1. (10-11) AlB2-type ZrB2 surface, 10.8 Å thick: SevenNet-0 (machine-learned potential) surface energy σ 2.24 J/m2
2. (110) Ti3Ru surface [P4/mmm, #123], 4.3 Å thick: WC (remark: doubtful: it includes the strain energy of another functional's geometry) surface energy σ 2.19 J/m2
3. (100) Pd4Au2Cu5 surface [C2/m, #12], 12.8 Å thick: EAM (force field) surface energy σ 1.70 J/m2
4. (110) MgScZnIn surface [F-43m, #216], 7.2 Å thick: r2SCAN+SOC (remark: doubtful: it includes the strain energy of another functional's geometry) surface energy σ 0.95 J/m2